Computed values

We ran B2GP-PLYP-D3(BJ)//ωB97X-D3(BJ) on the gas-phase dissociative ionization e⁻ + Ru(EtCp)Me → RuMe + EtCp⁺ + 2 e⁻ (remark: not checked against measurements; a ground state's spin is unsure) and found that its E$_{th}$ (thermochemical, 0 K) is 12.05 eV.

We ran r²SCAN on O_i in a-In-Ga-Zn-O (In:Ga:Zn = 2:1:3) (at a site where it rests at charge 0 as a peroxide ion, with O bonded to In at 2.15 Å, In at 2.27 Å, and O bonded to Zn at 1.93 Å, Zn at 2.07 Å) (remark: a learned potential made the glass; not checked against measurements, and a related check on crystals missed; a single hole may be bound too weakly; one site in one model) and found that its (-/0) acceptor level below the conduction band is 0.41 eV, its (2-/-) double acceptor level below the conduction band is 0.55 eV, its (-/0) acceptor level above the valence band is 0.52 eV and its (2-/-) double acceptor level above the valence band is 0.37 eV.

We ran r2SCAN+rVV10 on pseudomorphic Os on Fe(110) (2 monolayers) and found that its electron work function is 5.46 eV, its shortest adlayer–Fe(substrate) interatomic distance, first adlayer is 2.58 angstrom, its average Bader charge of the first-layer atoms is -0.13 e, its absolute Hirshfeld spin moment per atom of the top layer is 0.15 μB and its top-layer d-band center, ε$_d$ − E$_F$ is -2.17 eV.

When a 5-layer stack of BN in Ab Ca Bc Cb Bc stacking (sites lettered from the bottom, anions in capitals) is calculated with rev-vdW-DF2 with spin-orbit coupling (remark: not checked against measurements), the calculated VBM–CBM gap is 4.16 eV.

We ran r²SCAN on an O atom (neighbours Ga at 1.86 Å (which has 4 O), Ga at 1.94 Å (3 O), Zn at 1.94 Å (4 O); 3.08 Å from the defect) at an O vacancy (charge 0; the missing O was bonded to 1 Ga and 2 Zn; nearest metals Ga at 1.4 Å, Zn at 1.6 Å, Zn at 2.2 Å, Ga at 3.1 Å and Ga at 3.5 Å) in amorphous gallium zinc oxide with an atomic Ga:Zn ratio of 1:1 (remark: such values missed their lab check; a learned potential made the glass) and found that its ¹⁷O C_Q is 3.94 MHz and its quadrupolar asymmetry parameter η$_Q$ is 0.72.

When CH$_3$I(ads) on Rh(111) is calculated with r2SCAN+rVV10//rev-vdW-DF2 (remark: the same calculation in rev-vdW-DF2 missed its lab check; the slab's lower magnetic state isn't used), the energy of adsorption (negative = exothermic) is -1.40 eV and the formation energy relative to CH$_4$(g), HI(g) and H$_2$(g) is -0.67 eV.

We ran B2GP-PLYP-D3(BJ)//ωB97X-D3(BJ) on the RhI$_2$⁻ + O dissociation channel of electron attachment to an isolated RhOI$_2$ molecule (remark: not checked against measurements) and found that its E$_{th}$ (thermochemical, 0 K) is 0.66 eV.

When Ni/Si-terminated NiSi(111) with adsorbed SiI$_2$ is calculated with optB88-vdW//rev-vdW-DF2 (remark: the same calculation in rev-vdW-DF2 missed its lab check; the surface itself rearranges; a bond is so stretched that an adsorbate may be little more than its pieces; some starts fell apart, so it may be short-lived), the energy of adsorption (negative = exothermic) is -2.66 eV and the formation energy relative to HI(g), SiH$_4$(g) and H$_2$(g) is -2.78 eV.

We ran r2SCAN+rVV10 on the etch step CCl4(g) → CCl3 (near the surface, with no covalent bond to it) + Cl (on 1 Hf), where the CCl3 is held as a cation (CCl4 breaking its C-Cl bond) on bare monoclinic HfO2(-111) (1.31 nm² cell) (remark: not checked against measurements; the saddle may be that of another motion) and found that its activation barrier relative to the adsorbed state is 1.00 eV, its transition state energy with respect to the separated reactants is 0.14 eV, its reverse activation barrier, E$_a$,rev is 0.11 eV and its effective barrier, defined as the largest rise from any state to a later state is 1.00 eV.

When the gas-phase dissociative ionization e⁻ + MoCp2(NH2) → MoCp(NH2) + Cp⁺ + 2 e⁻ is calculated with B2GP-PLYP-D3(BJ)//ωB97X-D3(BJ) (remark: not checked against measurements), the E$_{th}$ (thermochemical, 0 K) is 11.92 eV.

When O bound to the C vacancy in titanium aluminum carbide (Ti$_2$AlC) [P6$_3$/mmc, no. 194] (O next to 6 Ti) is calculated with r2SCAN+rVV10 on rescaled r2SCAN geometries (remark: not checked against measurements), the E$_b$ of interstitial O to the vacancy (no ZPE, E$_b$ > 0 for attraction) is 3.01 eV and the O–vacancy binding energy (relative to interstitial O, positive for attraction, with r2SCAN ZPE correction) is 3.00 eV.

We ran optB88-vdW//rev-vdW-DF2 on N(CH$_3$)$_2$* + H$_2$O* → HN(CH$_3$)$_2$* + OH* on Mo(111) (remark: the same calculation in rev-vdW-DF2 missed its lab check) and found that its activation barrier with respect to the separately adsorbed reactants is 0.28 eV.